Simulation summary

AgCoF4 in Cmmm, Sn substituting for Co, 1 in 4; HSE06 (remark: not the ground state; doubtful: the run may have ended in a false, metastable or unconverged electronic or spin state); calculated widest gap near the Fermi level 1.166 eV; calculated gap between filled and empty levels 0.000 eV
YCo$_{2}$Si$_{2}$(100) surface in I4/mmm, 3.8 Å thick; vdW-DF3-opt2 (remark: doubtful: it includes the strain energy of another functional's geometry); surface energy 2.32 J/m2
K$_{4}$CuAgSb$_{2}$ in C2/m; SOGGA; hole mass (harmonic mean over directions) 1.343 m_e; shear modulus (Hill average) 9.61 GPa; Young's modulus (Hill average) 24.82 GPa; highest zone-centre vibration of the computed cell 235.3 cm⁻¹; energy of mixing from K2AgSb and K2CuSb in the Cmcm structure 0.927 meV/atom; Poisson's ratio (Hill average) 0.292
Fe$_{2}$Co$_{5}$Ge in Pbam, substitutional aluminum on the germanium site, 1 of 4 replaced; r2SCAN; substitution energy -0.66 eV
AgIn$_{2}$PSe$_{2}$(100) surface in I-4m2, 6.3 Å thick; r²SCAN+SOC (remark: doubtful: it includes the strain energy of another functional's geometry); surface energy 0.57 J/m2
Ge8S3SeTe4 in P1, neutral Te vacancy (site 3 of 4), 32-atom cell, from the pure elements; rev-vdW-DF2 (remark: doubtful: it includes the strain energy of another functional's geometry); formation energy 1.73 eV
Ba2HfZrO6 in Fm-3m; mBJ; calculated widest gap near the Fermi level 4.489 eV; calculated gap between filled and empty levels 4.489 eV
InAl$_{5}$P$_{4}$Sb$_{2}$ in P1, substitutional silicon on the phosphorus site (site 2 of 4), 1 of 12 replaced; r2SCAN; lattice constant a 4.005 Å; lattice constant b 8.212 Å; lattice constant c 9.242 Å; mean distance from the doped site to its 4 nearest neighbours 2.447 Å; change in volume per atom 0.422 %